DFT results

Q: What does r²SCAN+U give for SnNiLa2O6 (P2_1/c) (at T = 300 K)?
A: The lattice thermal conductivity along the a axis within a single 100 nm grain is 3.1 W/(m K), the lattice thermal conductivity along the b axis within a single 100 nm grain is 2.6 W/(m K) and the grain-interior phonon thermal conductivity parallel to c at 100 nm grain size is 3.0 W/(m K).